Computed values

With RPBE-D3//r2SCAN+rVV10, we obtain for thiophene adsorbed on amorphous SiO2 with 4.1 Si-CH3 per nm² (coverage 0.69 per nm², intact) (remark: not checked against measurements; one small patch, and a learned potential made the glass) an adsorption energy, defined as E(adsorbate/surface) − E(surface) − E(free adsorbate) of -0.56 eV.
Calculations on Pt(MeCp)Me3 adsorbed on Si(100)-(2×1), with one H on each dimer atom (adsorbed without dissociation, 0.85/nm²) with rev-vdW-DF2//r2SCAN+rVV10 (remark: not checked against measurements) yield an adsorption energy, defined as E(adsorbate/surface) − E(surface) − E(free adsorbate) of -0.51 eV.